Crystal  Symmetry  System  Theory  Remark  Result
Ba2BiNbO6  R-3, no. 148  +1% isotropic strain within the (0001) plane  r2SCAN  -  wavenumber of the lowest-lying optical phonon at the Brillouin zone centre (negative if imaginary) -50.83 cm⁻¹; average ε_∞ 5.484; long-wavelength index of refraction (isotropic average) 2.342; optical birefringence (extraordinary minus ordinary) -0.026
Pb5SSe3Te  I4mm, no. 107  uniaxially strained by -1.5% along [001]  r2SCAN  -  wavenumber of the lowest-lying optical phonon at the Brillouin zone centre (negative if imaginary) -63.07 cm⁻¹
Sn2As2Te5  Cm, no. 8  fixed Sn2Sb2Te5 cell  r2SCAN  -  wavenumber of the lowest-lying optical phonon at the Brillouin zone centre (negative if imaginary) -90.69 cm⁻¹
In2SnS  I-42d, no. 122  +1.5% isotropic strain within the (001) plane  PBEsol  -  wavenumber of the lowest-lying optical phonon at the Brillouin zone centre (negative if imaginary) 37.75 cm⁻¹
InS  C2/m, no. 12  -  MACE-MPA-0+D3(BJ) (machine-learned potential)  -  wavenumber of the lowest-lying optical phonon at the Brillouin zone centre (negative if imaginary) 46.72 cm⁻¹
LaPdNiP2  I-4m2, no. 119  -  MACE-MPA-0 (machine-learned potential)  -  wavenumber of the lowest-lying optical phonon at the Brillouin zone centre (negative if imaginary) 54.37 cm⁻¹
ordered Ge0.4375Sn0.5625  P3m1, no. 156  -  PBEsol  metallic, and in good metals electrons carry most of the heat; the lattice part leaves out scattering by electrons, so may be too high  wavenumber of the lowest-lying optical phonon at the Brillouin zone centre (negative if imaginary) 21.44 cm⁻¹; phonon thermal conductivity along the c-axis at 300 K 8.334 W m-1 K-1
wurtzite InP  -  under +4.5% shear between [11-20] and [0001]  PET-OMAD-S (machine-learned potential)  -  wavenumber of the lowest-lying optical phonon at the Brillouin zone centre (negative if imaginary) 50.19 cm⁻¹
TaNb2Al  P4/mmm, no. 123  -  PBEsol  -  wavenumber of the lowest-lying optical phonon at the Brillouin zone centre (negative if imaginary) 153.8 cm⁻¹; e-ph resistivity at 300 K (I ∥ ab) 28.93 uOhm cm; c-axis resistivity due to electron-phonon scattering at 300 K 26.33 uOhm cm; total EPC strength λ 0.439; electron mean free path at 300 K 5.161 nm
Ti2CuAg3  P-6m2, no. 187  +0.75% isotropic strain within the (11-20) plane  PBEsol  -  wavenumber of the lowest-lying optical phonon at the Brillouin zone centre (negative if imaginary) 34.46 cm⁻¹
Zn2CdTe3  Cmc2_1, no. 36  -  r2SCAN  -  wavenumber of the lowest-lying optical phonon at the Brillouin zone centre (negative if imaginary) 36.35 cm⁻¹
ZrTeS4  P2/m, no. 10  under +1.8% shear between [100] and [010]  r²SCAN+D3(BJ)  -  wavenumber of the lowest-lying optical phonon at the Brillouin zone centre (negative if imaginary) 25.99 cm⁻¹